* LaScC in Pmmn, Ba substituting for La, 1 in 12: SevenNet-l3i5 (machine-learned potential) (remark: doubtful: it relaxed to a cell whose proportions differ from the given one's by over 8%) substitutional energy 0.37 eV
* trigonal Ge₂Ta in P3₂12, Bi_Ge center, 1/18 substitution: BLYP (remark: doubtful: it includes the strain energy of another functional's geometry) substitutional energy 2.01 eV
* hexagonal CaSb in P-62m, Bi_Sb center (site 2 of 2), 1/18 substitution: rMS-RPBEl (remark: doubtful: it includes the strain energy of another functional's geometry) substitutional energy 0.35 eV
* monoclinic S₅SeSr₆ in C2/m, Sc_Sr center (site 1 of 2), 1/24 substitution: r2SCAN meta-GGA (remark: doubtful) substitutional energy 1.75 eV
* Pb2SnSe3 in P2/m, I substituting for Se (site 3 of 4), 1 in 12: HSE06 hybrid DFT (remark: doubtful) substitutional energy 0.83 eV
* A15 AuTa₃, Hf_Ta center, 1/24 substitution: PET-OMat-S (machine-learned potential) substitutional energy -0.22 eV
* hexagonal C₂InSc₄Sn in P-6m2, Nb_Sc center (site 1 of 2), 1/16 substitution: DFT (PBEsol) substitutional energy -0.04 eV
* rhombohedral Sb₃Te₂ in R-3m, I_Te center, 1/26 substitution: r²SCAN+D4 substitutional energy -0.74 eV
* triclinic C₈NbTa₃Ti₄ in P-1, Si_C center (site 4 of 4), 1/16 substitution: SOGGA11 (remark: doubtful: it includes the strain energy of another functional's geometry) substitutional energy 3.76 eV
* Ti6CSb2 in P-62m, B substituting for C, 1 in 6: HSE06 hybrid DFT substitutional energy -0.97 eV
* rhombohedral CsI₆Rb₂Y in R3, Te_I center (site 1 of 2), 1/18 substitution: HSE06 hybrid DFT substitutional energy 2.17 eV
* monoclinic AlAs₅Ga₆P₂ in Cm, Sb_P center (next to 1 Al and 3 Ga), 1/6 substitution: DFT (PBEsol) substitutional energy 0.85 eV
* rhombohedral AuCuMg₄Rh₂ in R-3m, Cd_Mg center (14-fold site), 1/16 substitution: PET-OMAD-S (machine-learned potential) substitutional energy 0.48 eV
* tetragonal BSe₄Y₅ in I4/m, In_Y center (next to 2 B and 4 Se), 1/15 substitution: r²SCAN+SOC (remark: doubtful: it includes the strain energy of another functional's geometry) substitutional energy 3.75 eV
* rhombohedral Cu₆Pd in R-3m, Zn_Cu center (site 3 of 3), 1/24 substitution: r²SCAN+SOC (remark: doubtful: it includes the strain energy of another functional's geometry) substitutional energy -0.43 eV
* hexagonal Nb₃S₄ in P6₃/m, Pt_Nb center, 1/12 substitution: rev-vdW-DF2 (remark: doubtful: it includes the strain energy of another functional's geometry) substitutional energy 2.90 eV
* tetragonal La₆PdRh₄ in I-42m, Zn_Pd center, 1/4 substitution: r2SCAN meta-GGA (remark: doubtful: the cells may differ in a second way, such as a distortion that only some of them made, so their differences needn't come from the stated change) substitutional energy 0.85 eV
* orthorhombic Cu₃In₂Pd₃ in Pmmm, Pt_Pd center (site 2 of 3), 1/12 substitution: r²SCAN+SOC (remark: doubtful: it includes the strain energy of another functional's geometry) substitutional energy -0.06 eV
* tetragonal NiPtTiZn in I-4m2, Nb_Ti center, 1/8 substitution: r2SCAN meta-GGA substitutional energy 1.19 eV
* monoclinic CGe₆Si₅ in Pm, P_Si center (site 2 of 5), 1/10 substitution: DFT (PBEsol) substitutional energy 0.02 eV
* spinel Ga₂O₄Zn, Se_Ga center, 1/8 substitution: r2SCAN meta-GGA substitutional energy 6.89 eV
* InAl4P2As3 in I-4m2, Cd substituting for In, 1 in 5: DFT-LDA (remark: doubtful: it includes the strain energy of another functional's geometry) substitutional energy 0.95 eV
* monoclinic O₅PW in C2/c, F_O center (site 2 of 3), 1/20 substitution: WC (remark: doubtful: it includes the strain energy of another functional's geometry) substitutional energy 1.19 eV
* rhombohedral Al₃Ca₂Mg in R-3m, In_Al center, 1/24 substitution: TM (remark: doubtful: it includes the strain energy of another functional's geometry) substitutional energy -0.24 eV
* tetragonal CoFeHfSi₂ in I-4m2, Mn_Co center, 1/5 substitution: PET-OMat-S (machine-learned potential) substitutional energy 0.60 eV
* VNi3Se4 in P-43m, Ta substituting for V, 1 in 4: r²SCAN-L (remark: doubtful: it includes the strain energy of another functional's geometry) substitutional energy 0.21 eV
* MoSi2-type PdTi₂, Rh_Pd center, 1/9 substitution: r2SCAN meta-GGA substitutional energy -0.52 eV
* trigonal In₃O₂Y₉ in P-3m1, Cd_In center (site 1 of 2), 1/6 substitution: r²SCAN+SOC (remark: doubtful: it includes the strain energy of another functional's geometry) substitutional energy 0.67 eV
* monoclinic As₃In₇Sb₄ in C2/m, Hg_In center (next to 1 As and 5 Sb), 1/21 substitution: r2SCAN meta-GGA substitutional energy 0.51 eV
* epsilon-Al₈Fe₅, Ge_Al center (11-fold site), 1/16 substitution: MACE-MPA-0 (machine-learned potential) substitutional energy 0.44 eV
* TaNbCo3Al3 in P4mm, Ru substituting for Co (next to 4 Al, 4 Co and 4 Ta), 1 in 12: DFT (PBEsol) substitutional energy -0.54 eV
* orthorhombic AlNZr₃ in Cmcm, Hf_Zr center (14-fold site), 1/18 substitution: SevenNet-0 (machine-learned potential) substitutional energy -0.02 eV